Q: What does LDA give for monoclinic Sc₂AlN₃ (#11) (remark: doubtful: the gap is so narrow that the bands may be inverted)?
A: The mean electron effective mass is 0.28 m_e.

Task: estimate the PBE+D3(BJ) result for a nanosheet of 3R-molybdenum(IV) sulfide (#160) (2 layers thick) (remark: doubtful).
Answer: mean electron effective mass 0.78 m_e

Q: What does PBEsol give for rhombohedral Bi₂Te₂S (#160)?
A: The mean electron effective mass is 0.13 m_e.

Q: What does WC give for orthorhombic Al₂SbAs (#26)?
A: The mean electron effective mass is 0.12 m_e.

Task: estimate the optB86b-vdW result for ScInN2 (I41/amd).
Answer: mean electron effective mass 0.21 m_e

Task: estimate the r2SCAN result for a nanosheet of trigonal palladium thiophosphate (#164) (2 layers thick).
Answer: mean electron effective mass 2.76 m_e

Q: What does PBEsol give for monoclinic SnSiS₂Se₂ (#5) (remark: doubtful)?
A: The mean electron effective mass is 0.31 m_e.

Q: What does LDA give for a nanosheet of orthorhombic Ge₂TeSe (#26) (4 layers thick) (remark: doubtful: the gap is so narrow that the bands may be inverted)?
A: The mean electron effective mass is 0.18 m_e.

Task: estimate the PBE result for MgBeO2 (Cm).
Answer: mean electron effective mass 0.42 m_e

Task: estimate the RPBE result for WTeMo2O12 (P4) (remark: doubtful).
Answer: mean electron effective mass 0.22 m_e

Q: What does revTPSS give for monoclinic Sr₄Ca₄SnGe₃ (#6)?
A: The mean electron effective mass is 0.21 m_e.

Task: estimate the PBE result for half-Heusler ScPtSb (F-43m).
Answer: mean electron effective mass 1.13 m_e

Q: What does PBEsol give for cubic Cs₃RbO₂ (#224)?
A: The mean electron effective mass is 0.33 m_e.

Q: What does PBEsol give for tetragonal Li₂AlBS₄ (#82)?
A: The mean electron effective mass is 0.44 m_e.

Task: estimate the r2SCAN result for orthorhombic Na₆ZnSe₂S₂ (#36).
Answer: mean electron effective mass 0.27 m_e

Task: estimate the PBE+D3(BJ) result for hexagonal BaSrH₃NO₆ (#174).
Answer: mean electron effective mass 3.04 m_e

Q: What does PBE give for rhombohedral Ag₃TeS₃Cl (#160)?
A: The mean electron effective mass is 0.25 m_e.

Task: estimate the PBE result for cubic Li₄Zn₄As₃P (#215).
Answer: mean electron effective mass 0.07 m_e

Q: What does r2SCAN give for Hf3N4 (Fd-3m)?
A: The mean electron effective mass is 0.29 m_e.

Task: estimate the PBE result for tetragonal calcium chromate(VI) (#141).
Answer: mean electron effective mass 1.40 m_e

Q: What does PBEsol give for rhombohedral Ga₂ScInO₆ (#146)?
A: The mean electron effective mass is 0.30 m_e.

Task: estimate the r2SCAN result for cubic boron monoarsenide.
Answer: mean electron effective mass 0.29 m_e

Q: What does revTPSS give for cubic CsRbKScH₆ (#216)?
A: The mean electron effective mass is 0.83 m_e.

Task: estimate the PBEsol result for trigonal Sr₃Si₆N₂O₁₂ (#147).
Answer: mean electron effective mass 0.46 m_e